Simulation summary

Q: What does r2SCAN+rVV10 give for amorphous 39.3In2O3–31.6Ga2O3–29.1SnO2 (mol%) (remark: a learned potential made the glass)?
A: The harmonic heat capacity (100 K) is 0.174 J/(g K), the harmonic heat capacity (150 K) is 0.255 J/(g K), the harmonic heat capacity (200 K) is 0.318 J/(g K), the harmonic heat capacity (250 K) is 0.364 J/(g K), the harmonic heat capacity (300 K) is 0.399 J/(g K) and the harmonic heat capacity (400 K) is 0.442 J/(g K).